## VMoN2 (R-3m, rhombohedral)
optB88-vdW results
remark: doubtful
density of states within about 0.2 eV of the Fermi level: 0.868 states/eV per atom
mean Fermi velocity: 3.812 10⁵ m/s

## MgGeO3 (R3m, rhombohedral)
GGA-PBE results
remark: doubtful
density of states within about 0.2 eV of the Fermi level: 0.075 states/eV per atom

## Ti2VTa2C5 (R-3m, rhombohedral), (0001) plane strained biaxially by +1.5%, remaining dimensions unchanged
r²SCAN results
remark: doubtful: the k-mesh, or the interpolation on it, may be too coarse
density of states within about 0.2 eV of the Fermi level: 0.347 states/eV per atom

## Lu8Te (P-62m, hexagonal), -3% [11-20] uniaxial strain, lateral dimensions fixed
r2SCAN+SOC results
density of states within about 0.2 eV of the Fermi level: 0.840 states/eV per atom

## BaSi (Cmcm), -3% biaxial strain in the (001) plane
GGA-PBEsol results
remark: doubtful
density of states within about 0.2 eV of the Fermi level: 0.262 states/eV per atom
mean Fermi velocity: 2.793 10⁵ m/s

## L10 PdMn (P4/mmm, tetragonal)
GGA-PBE results
remark: not the ground state
density of states within about 0.2 eV of the Fermi level: 0.417 states/eV per atom
mean Fermi velocity: 5.652 10⁵ m/s
spin polarisation near the Fermi level: -39.80 %
largest spin moment on one atom: 3.952 μB
observed: PdMn (CuAuI type, P4/mmm): ordered moment = 4.4 μB (for Mn, 298 K, neutron diffraction)

## ordered BaHg0.5Cd0.5O2 (P4/mmm, tetragonal), using the Ba2HgZnO4 cell parameters
optB88-vdW results
density of states within about 0.2 eV of the Fermi level: 0.246 states/eV per atom

## 9R Li, +1% uniaxial deformation along [0001]
LDA results
density of states within about 0.2 eV of the Fermi level: 0.501 states/eV per atom
mean Fermi velocity: 7.607 10⁵ m/s

## ScIrSi3 (I4mm)
r²SCAN results
density of states within about 0.2 eV of the Fermi level: 0.280 states/eV per atom

## ordered NiGe0.5Si0.5 (P21, monoclinic), ε_biax = +1% in the (001) plane
r²SCAN results
density of states within about 0.2 eV of the Fermi level: 0.333 states/eV per atom
energy relative to the unstrained cell: 1.095 meV/atom
mean in-plane stress, positive in tension: 1.428 GPa

## Hf2NbTi2C5 (Imm2, orthorhombic), ε_biax = +2% in the (001) plane
GGA-PBEsol results
density of states within about 0.2 eV of the Fermi level: 0.231 states/eV per atom
energy relative to the unstrained cell: 15.86 meV/atom
mean in-plane stress, positive in tension: 11.18 GPa

## TaWC2 (Pmm2, orthorhombic), (001) plane strained biaxially by +2%, remaining dimensions unchanged
RPBE results
density of states within about 0.2 eV of the Fermi level: 0.648 states/eV per atom
mean Fermi velocity: 3.535 10⁵ m/s

## FePtNi6 (Pmm2, orthorhombic), ε_biax = -1% in the (001) plane
GGA-PBEsol results
density of states within about 0.2 eV of the Fermi level: 1.288 states/eV per atom
spin polarisation near the Fermi level: -72.17 %
largest spin moment on one atom: 2.971 μB

## WC-type NbN, ε_biax = -1.6% in the (10-10) plane
LDA results
density of states within about 0.2 eV of the Fermi level: 0.126 states/eV per atom

## CuO (P63mc, hexagonal)
rev-vdW-DF2 results
density of states within about 0.2 eV of the Fermi level: 1.159 states/eV per atom
mean Fermi velocity: 2.224 10⁵ m/s
energy relative to the I4/mmm structure: 32.66 meV/atom

## Li4NbO4 (I4/m, tetragonal)
GGA-PBE results
remark: doubtful
density of states within about 0.2 eV of the Fermi level: 0.029 states/eV per atom

## ZrVC2 (C2/m, monoclinic), -1.6% uniaxial deformation along [100]
GGA-PBE results
density of states within about 0.2 eV of the Fermi level: 0.453 states/eV per atom
energy relative to the unstrained cell: 2.946 meV/atom
uniaxial stress, positive in tension: -5.271 GPa

## InSbSeTe2 (Imm2, orthorhombic), ε_biax = -1.2% in the (001) plane
LAK results
density of states within about 0.2 eV of the Fermi level: 0.364 states/eV per atom

## SiNi3 (Pm-3m, cubic), using the PtNi3 cell parameters
WC results
remark: doubtful
density of states within about 0.2 eV of the Fermi level: 0.519 states/eV per atom

## NaSn2 (I4/mmm), on the lattice of NaIn2
r²SCAN results
density of states within about 0.2 eV of the Fermi level: 0.469 states/eV per atom
mean Fermi velocity: 9.473 10⁵ m/s

## ordered Hf0.2Zr0.6Ti0.2N (Cm, monoclinic), +2.4% uniaxial deformation along [001]
GGA-PBEsol results
density of states within about 0.2 eV of the Fermi level: 0.364 states/eV per atom
energy relative to the unstrained cell: 6.556 meV/atom
uniaxial stress, positive in tension: 7.951 GPa

## Pt6HgSn (R-3m, rhombohedral)
GGA-PBE results
density of states within about 0.2 eV of the Fermi level: 0.526 states/eV per atom

## VWC (Pmn21, orthorhombic), +1.6% [100] uniaxial strain, lateral dimensions fixed
revPBE results
density of states within about 0.2 eV of the Fermi level: 0.542 states/eV per atom

## Ag2BiSb (P-6m2, hexagonal)
r²SCAN results
density of states within about 0.2 eV of the Fermi level: 0.416 states/eV per atom
mean Fermi velocity: 8.212 10⁵ m/s

## Ba3Hf3Al2C2 (P-4m2, tetragonal)
GGA-PBE results
density of states within about 0.2 eV of the Fermi level: 0.540 states/eV per atom

## ordered Ni2In0.5Ga0.5Sn (Pmmm, orthorhombic), using the Ni4InGaAl2 cell parameters
GGA-PBEsol results
density of states within about 0.2 eV of the Fermi level: 0.247 states/eV per atom

## ordered NbS1.5Se0.5 (P3m1, trigonal), at 1.5 GPa
r2SCAN+D3(BJ) results
density of states within about 0.2 eV of the Fermi level: 0.857 states/eV per atom

## NbSF2 (P4/mmm, tetragonal)
revPBE results
density of states within about 0.2 eV of the Fermi level: 0.505 states/eV per atom
mean Fermi velocity: 4.662 10⁵ m/s
shear modulus (Hill average): 44.19 GPa
Young's modulus (Hill average): 115.6 GPa
elastic constant C11: 236.3 GPa
elastic constant C12: 17.53 GPa

## body-centered cubic Nb
WC results
density of states within about 0.2 eV of the Fermi level: 1.479 states/eV per atom
mean Fermi velocity: 5.740 10⁵ m/s

## MnPtCuNi5 (Pmmm)
GGA-PBE results
density of states within about 0.2 eV of the Fermi level: 1.329 states/eV per atom
spin polarisation near the Fermi level: -29.87 %
largest spin moment on one atom: 3.180 μB

## HfNbAlC (P-3m1, trigonal)
GGA-PBEsol results
density of states within about 0.2 eV of the Fermi level: 0.314 states/eV per atom

## WNbS4 (P-6m2), on the lattice of WReS4
rev-vdW-DF2 results
density of states within about 0.2 eV of the Fermi level: 0.417 states/eV per atom